Computed values

* YCuO3 [Pbcm]: HSE06 hybrid DFT (remark: doubtful: the result may have an error that comes from the set-up or the analysis) E_onset (α = 10 μm⁻¹) 2.969 eV, spectral reflectance at 589 nm 20.18 %, n at 589 nm 2.631, n at 193 nm 1.544, 193 nm extinction coefficient 0.507
* Bi2TeO6 [Cmce], at a pressure of 3 GPa: r2SCAN meta-GGA E_onset (α = 10 μm⁻¹) 3.451 eV, spectral reflectance at 589 nm 17.36 %, n at 589 nm 2.429, 589 nm extinction coefficient 0.001, n at 193 nm 2.510, 193 nm extinction coefficient 1.337
* ε-FeSi, -4.5% isotropic strain within the (110) plane: mBJ E_onset (α = 10 μm⁻¹) 0.903 eV, spectral reflectance at 589 nm 49.74 %, n at 589 nm 4.748, 589 nm extinction coefficient 2.179, n at 193 nm 2.912, 193 nm extinction coefficient 2.230
* hexagonal LiO [P63/mmc]: DFT (PBEsol) E_onset (α = 10 μm⁻¹) 4.149 eV, spectral reflectance at 589 nm 10.95 %, n at 589 nm 1.988, 589 nm extinction coefficient 0.032, n at 193 nm 1.830, 193 nm extinction coefficient 0.016
* KTaN2 [Fd-3m]: r2SCAN meta-GGA E_onset (α = 10 μm⁻¹) 2.770 eV, spectral reflectance at 589 nm 19.86 %, n at 589 nm 2.608, 589 nm extinction coefficient 0.003, n at 193 nm 1.759, 193 nm extinction coefficient 0.731
* C3H3BrO2 [Cmc21], at 2 GPa: DD-r²SCANH E_onset (α = 10 μm⁻¹) 5.391 eV, spectral reflectance at 589 nm 8.401 %, n at 589 nm 1.816, 589 nm extinction coefficient 0.000, n at 193 nm 1.295, 193 nm extinction coefficient 0.734
* CaTiPb2O6 [F-43m]: HSE06 hybrid DFT E_onset (α = 10 μm⁻¹) 4.665 eV, spectral reflectance at 589 nm 15.25 %, n at 589 nm 2.281, 589 nm extinction coefficient 0.000, n at 193 nm 2.110, 193 nm extinction coefficient 1.815
* CrSi2 [Fddd]: mBJ E_onset (α = 10 μm⁻¹) 0.915 eV, spectral reflectance at 589 nm 50.07 %, n at 589 nm 4.342, 589 nm extinction coefficient 2.499, n at 193 nm 2.346, 193 nm extinction coefficient 3.942; vs measured: CrSi2 (P6222): refractive index = 0.946 (at 163.1 nm, polycrystalline film, synchrotron ellipsometry)